DFT results

Calculations on a two-dimensional crystal of Mo1 Se1 Te1 (two layers, parallel, Te over a hollow) with revPBE (remark: doubtful) yield a valence band maximum below the vacuum level of 5.39 eV.
Calculations on Zn2SeTe (P3m1) with Stillinger-Weber (force field) yield a C44 of 28.31 GPa, a highest Gamma-point phonon wavenumber of the calculated cell of 314.3 cm^-1, a polycrystalline Poisson's ratio ν (Hill average) of 0.316, a vL (polycrystal) of 4.722 km s⁻¹, a polycrystalline transverse sound velocity of 2.448 km s⁻¹ and a Debye temperature from elastic constants of 276.6 K.
With rev-vdW-DF2, we obtain for a two-dimensional crystal of Bi1 Ge1 Sb1 Te4 (two layers, turned 180°, Te over a deeper Te) a cell length a of 4.278 Å, an average distance from each atom to its closest neighbor of 3.004 Å, a thickness between the outermost atoms of 25.41 Å and a centre-to-centre interlayer spacing of 14.18 Å.
Calculations on Al1 As1 Ga1 P1 (Pmm2, no. 25) (1 + 1 superlattice) with PET-OMat-S (machine-learned potential) yield an atomic volume of 22.2 Å^3/atom.
Calculations on C2 N2 Nb1 Ta1 W2 (Pm, no. 6) (2 + 2 superlattice) with PET-OMAD-S (machine-learned potential) yield an atomic volume of 10.5 Å^3/atom.
With LDA, we obtain for a two-dimensional crystal of CoCl2 (cobalt(II) chloride) a magnetization M of 1.00 Bohr magnetons per atom.
Calculations on Al1 In1 O3 (Cm, no. 8) with r2SCAN (remark: doubtful: it includes the strain energy of another functional's geometry) yield a heat of formation of -2.46 eV/atom.
With MACE-MPA-0+D3(BJ) (machine-learned potential), we obtain for inverse perovskite Sr3SnO a heat of formation of -1.67 eV/atom.
With LDA, we obtain for a two-dimensional crystal of Sb2 Se2 Te1 (two layers, parallel, Se over Se) (remark: doubtful) an electron affinity χ of 4.57 eV.
Calculations on Nb1 S2 Ta1 Te2 (P3m1, no. 156) with rev-vdW-DF2 yield an atomic volume of 23.2 Å^3/atom.
Calculations on O4 Ti1 W1 (P-421m, no. 113) (2 + 2 superlattice) with PBE yield a density of states N(E) averaged over approximately EF ± 0.4 eV of 0.525 states/eV per atom.
With PBEsol, we obtain for PbHgSe2 (P3m1) a heat of formation of -0.22 eV/atom.
With LDA, we obtain for WMoS2Te2 (P3m1) a directionally averaged hole effective mass (harmonic mean) of 0.812 m₀.
With PBE+D3(BJ), we obtain for a two-dimensional crystal of ZnIn2S4 (ZIS) (two layers, turned 180°, S over a deeper S) a cell length a of 3.876 Å, an average distance from each atom to its closest neighbor of 2.440 Å, a thickness between the outermost atoms of 21.72 Å and a centre-to-centre interlayer spacing of 12.23 Å.
Calculations on a two-dimensional crystal of WS2 (tungsten disulphide) (two layers, parallel, S over S) with PBE+D3(BJ) yield a cell length a of 3.156 Å, an average distance from each atom to its closest neighbor of 2.410 Å, a thickness between the outermost atoms of 9.828 Å and a centre-to-centre interlayer spacing of 6.673 Å.
With PET-OMat-S (machine-learned potential), we obtain for VMoN2 (P-6m2) an atomic volume of 9.4 Å^3/atom.
Calculations on Mo1 Ta1 (P4/mmm, no. 123) (3 + 3 superlattice) with EAM (force field) yield an atomic volume of 16.7 Å^3/atom.
With PBE, we obtain for Mo2 Se1 Te7 W2 (Pm, no. 6) (1 + 1 superlattice) (remark: doubtful) an effective mass of electrons of 0.55 m₀.
With PBEsol, we obtain for Zr2TaNbC2N2 (Pm) (1 + 1 superlattice) a volumetric mass density of 9.205 g/cm3, an average distance from each atom to its closest neighbor of 2.224 Å, a cell length a of 5.515 Å, a length of lattice vector b of 3.184 Å, a c lattice constant of 5.535 Å and a ∠(a, c) of the conventional cell of 109.4 deg.
With PBE, we obtain for Ge4 Si2 Sn1 Ti1 (P-42m, no. 111) (1 + 1 superlattice) a density of states N(E) averaged over approximately EF ± 0.4 eV of 0.294 states/eV per atom, a shear modulus (VRH average) of 19.33 GPa and a VRH-averaged elastic modulus E of 52.30 GPa.
With WC, we obtain for C2 Nb1 Si1 (P63mc, no. 186) a density of states N(E) averaged over approximately EF ± 0.4 eV of 0.399 states/eV per atom.
Calculations on Au1 B2 C2 Li1 (P-3m1, no. 164) with vdW-DF-cx (remark: doubtful: it includes the strain energy of another functional's geometry) yield a heat of formation of 0.12 eV/atom.
Calculations on a two-dimensional crystal of TaS2 (tantalum(IV) sulfide) (two layers, turned 180°, S over S) with PBE+rVV10L yield a density of states N(E) averaged over approximately EF ± 0.2 eV of 0.742 states/eV per atom.
Calculations on FeRuCo2Ni2 (Pm) (1 + 1 superlattice) with LDA yield a magnetization M of 1.04 Bohr magnetons per atom.
With PBE+D3, we obtain for a two-dimensional crystal of InSe (indium monoselenide) a valence band maximum below the vacuum level of 6.00 eV.
With LDA, we obtain for a two-dimensional crystal of MoSe2 (molybdenum diselenide) (two layers, turned 180°, Se over a hollow) an interlayer binding energy Eb of the two sheets of 0.169 J/m^2.
With PET-OMAD-S (machine-learned potential), we obtain for Al1 As2 Ga2 In1 P2 (Pm, no. 6) (1 + 1 superlattice) an atomic volume of 22.8 Å^3/atom.
Calculations on Sc2ZrAs2S2 (Pmmm) with WC yield a density of states N(E) averaged over approximately EF ± 0.4 eV of 0.358 states/eV per atom.
With PBE+D3(BJ), we obtain for a two-dimensional crystal of ZrCl (zirconium monochloride) (two layers, parallel, Cl over Zr) a workfunction of 3.84 eV.
With PBE, we obtain for a sheet of GeSe (two layers, turned 180°, Ge over a hollow) a calculated min. direct gap of 1.658 eV.
With PBE, we obtain for Ga1 Nb6 Sb1 (P-4m2, no. 115) (2 + 2 superlattice) a volumetric mass density of 8.652 g/cm3, an average distance from each atom to its closest neighbor of 2.655 Å, a cell length a of 5.247 Å, a c lattice constant of 10.44 Å, an average distance between Ga and its 12 nearest neighbours of 2.905 Å and an average distance between Sb and its 12 nearest neighbours of 2.952 Å.
With PBE, we obtain for a two-dimensional crystal of Cd1 Sc2 Se4 (two layers, parallel, Se over a deeper Se) a valence band maximum below the vacuum level of 5.42 eV.